DFT results

vacant O site in amorphous InGaZnO4, realization no. 7 of the 168-atom cell, electron chemical potential at the CBM, atomic reference ½O2 | r2SCAN (remark: a learned potential made the glass; not checked against measurements) | E_form (q = +2, most stable site) 1.72 eV | E_form (q = 0, most stable site) 2.66 eV
O-site vacancy in 1:2 In:Zn amorphous oxide (cation atomic ratio), sample-averaged, EF = CBM, ½O2 reference | HISS (remark: a learned potential made the glass; not checked against measurements) | E_form (q = +2, most stable site) 2.54 eV | E_form (q = 0, most stable site) 2.73 eV
H interstitial in amorphous In-Ga-Zn-O (In:Ga:Zn = 10:1:1), realization no. 6 of the 177-atom cell, electron chemical potential at the CBM, atomic reference ½H2 | HISS (remark: a learned potential made the glass; not checked against measurements; includes a lasting rearrangement of the glass) | formation energy E_f at the most favorable site for OH with two neighboring trapped electrons at charge -1 1.32 eV
O-site vacancy in 1:1 In:Zn amorphous oxide (cation atomic ratio), sample-averaged, EF = CBM, ½O2 reference | HSE06 (remark: a learned potential made the glass; not checked against measurements) | E_form (q = +2, most stable site) 1.50 eV | E_form (q = 0, most stable site) 2.25 eV
O-site vacancy in 3:1 In:Ga amorphous oxide (cation atomic ratio), realization no. 8 of the 180-atom cell, electron chemical potential at the CBM, atomic reference ½O2 | HSE06 (relaxed in HSE06) (remark: a learned potential made the glass; not checked against measurements) | E_form (q = 0, most stable site) 2.27 eV
hydrogen interstitial defect in a-Ga-Zn-O, Ga/Zn = 1/5, sample-averaged, EF = CBM, ½H2 reference | DD-PBE0 (remark: a learned potential made the glass; not checked against measurements) | E_form (q = +1, most stable site) -0.42 eV | formation energy at the most stable site in charge state -1 (hydride only at charge -1) -0.20 eV
hydrogen interstitial defect in a-In-Zn-O, In/Zn = 1/3, realization no. 1 of the 153-atom cell, electron chemical potential at the CBM, atomic reference ½H2 | HSE06 (relaxed in HSE06) (remark: a learned potential made the glass; not checked against measurements; the trap may ionise in a larger cell; includes a lasting rearrangement of the glass) | formation energy E_f at the most favorable site for OH with two neighboring trapped electrons at charge -1 -0.11 eV
V_O defect in amorphous In-Ga-Zn oxide, In/Ga/Zn = 4/1/1, realization no. 7 of the 174-atom cell, electron chemical potential at the CBM, atomic reference ½O2 | HISS (remark: a learned potential made the glass; not checked against measurements; corrected for the glass's own relaxation) | E_form (q = 0, most stable site) 2.76 eV